DFT results

| Crystal | Symmetry | Method | Cu orbital magnetic moment (spin quantization axis along [1 0 0.79]) [μB] | Cr orbital magnetic moment (spin quantization axis along [1 0 0.79]) [μB] | Cr orbital moment for magnetization along the b axis [μB] |
|---|---|---|---|---|---|
| monoclinic CrCuNaS₃ | P2₁/m | r2SCAN + spin-orbit coupling | 0.018 | -0.017 | -0.016 |